Calculated properties

Q: What does PET-OMAD-S (machine-learned potential) give for beta1-Ni3Si (+1% [110] uniaxial strain)?
A: The lowest optical phonon at the zone centre (negative if imaginary) is 199.9 cm⁻¹.

Q: What does HSE06 give for beta-cristobalite SiO2 [I-42d]?
A: The calculated band gap is 7.71 eV.
As measured, SiO2 (phase not stated) has a band gap of 9.0 eV (indirect).

Q: What does r2SCAN give for Ge1 Mo2 Si7 W2 [I4mm, no. 107] (under 4.5 GPa pressure)?
A: The volume is 13.3 Å³ per atom.

Q: What does EAM (force field) give for 3C-Ag (+1.6% strain along the [111] axis, no transverse cell relaxation)?
A: The energy relative to the unstrained cell is 2.341 meV/atom and the uniaxial stress, positive in tension is 2.678 GPa.

Task: estimate the r2SCAN result for Al3 Ca2 Ga1 Zn4 [C222, no. 21].
Answer: density of states within about 0.4 eV of the Fermi level 0.327 states/eV per atom, shear modulus (Hill average) 41.68 GPa, Young's modulus (Hill average) 103.9 GPa, highest zone-centre vibration of the computed cell 291.4 cm⁻¹, energy of mixing from CaZn2Al2 and CaZn2Ga2 in the I4/mmm structure -0.936 meV/atom and Poisson's ratio (Hill average) 0.246

Task: estimate the PBEsol result for LiNa2BN2 [I4/mmm].
Answer: mean electron mass 0.48 electron masses

Q: What does PBEsol give for C2 N3 Nb4 V1 [P-6m2, no. 187]?
A: The resistivity at 300 K is 37.0 μΩ cm.

Task: estimate the r2SCAN result for Be1 Cd1 Ge2 Sb4 [I-4, no. 82].
Answer: lowest optical phonon at the zone centre (negative if imaginary) 52.96 cm⁻¹

Task: estimate the BEEF-vdW result for Mo3 S7 Se1 Sn1 [P3m1, no. 156] (remark: doubtful: the gap is so narrow that the bands may be crossed or inverted).
Answer: calculated smallest direct gap 0.744 eV

Q: What does HSE06+D3 give for Br1 S1 [Aea2, no. 41] (under 6 GPa pressure) (remark: without LO-TO splitting)?
A: The top optical phonon is 556 cm⁻¹.

Q: What does r2SCAN give for Ag3 Li1 O2 [Pn-3m, no. 224] (remark: doubtful: the cell and its end members may not have kept one structure)?
A: The energy of mixing from Li2O and Ag2O in the Fm-3m structure is 140.1 meV/atom.

Q: What does HSE06+BSE give for N8 Si5 Zr1 [F-43m, no. 216]?
A: The refractive index at 589 nm with excitons is 2.507.

Task: estimate the r2SCAN result for Al1 Hg1 Ir1 Ti1 [F-43m, no. 216].
Answer: volume 16.1 Å³ per atom

Task: estimate the r2SCAN result for Hf3 Si2 [P4/mbm, no. 127] ((110) biaxial strain, ε = -3%).
Answer: volume 17.2 Å³ per atom

Task: estimate the PBEsol result for Al2 As3 Ga2 Sb1 [C2, no. 5] ((001) biaxial strain, ε = -1%).
Answer: energy relative to the unstrained cell 1.860 meV/atom and mean in-plane stress, positive in tension -1.244 GPa

Task: estimate the HSE06 result for Hg1 Sn1 Sr1 [P63mc, no. 186] (-1% [0001] uniaxial strain).
Answer: calculated band gap 0.00 eV